orthorhombic Ti2NbSi6 [C222] by rev-vdW-DF2 -> density of states within about 0.2 eV of the Fermi level 0.308 states/eV per atom
monoclinic Ag5Cu3 (100) surface [C2/m], slab thickness = 13.5 Å by LDA -> density of states within about 0.2 eV of the Fermi level 0.314 states/eV per atom
monoclinic YZrSe3 [P2_1/m] by PBEsol -> density of states within about 0.2 eV of the Fermi level 0.559 states/eV per atom, shear modulus (Hill average) 38.08 GPa, Young's modulus (Hill average) 97.68 GPa, Poisson's ratio (Hill average) 0.282, longitudinal speed of sound in a polycrystal 4.592 km/s, transverse speed of sound in a polycrystal 2.529 km/s
Ba3Sr [C2/m], (100) surface, 6.1 Å film by r²SCAN (remark: doubtful) -> density of states within about 0.2 eV of the Fermi level 1.372 states/eV per atom